Simulation summary

Crystal & Case & Functional & Remark & Shortest hydrogen bond donated by surface O-H groups, H···S distance [angstrom] & Maximum change in S–C bond length upon adsorption [angstrom] \\
\hline
HexSH adsorbed on amorphous SiO2 with 4.1 OH per nm² & coverage 0.69 per nm², intact & r2SCAN+rVV10 & one small patch, and a learned potential made the glass; the surface is metastable, as it has a lower form & 2.22 & 0.011 \\